Ni2CrTe3 (P21/m) by r2SCAN+rVV10 → layer thickness between outermost nuclei 3.66 Å, layer spacing in the crystal 6.64 Å, shortest contact between layers 3.83 Å
Pt$_2$FeTi(001) surface (I4/mmm), top layer half a layer of Pt, then TiFe by r²SCAN → outer atoms move out from slab middle (Pt) -0.22 Å
La3Ir0.25Sb0.75O7 (Cmcm), random alloy by r²SCAN → mean nearest neighbour distances (Ir–O) 1.99 Å, mean nearest neighbour distances (Sb–O) 2.00 Å
B1 LaSe(110) surface, top layer LaSe, then LaSe by r2SCAN+rVV10 → outer atoms move out from slab middle (La) -0.21 Å, outer atoms move out from slab middle (Se) 0.07 Å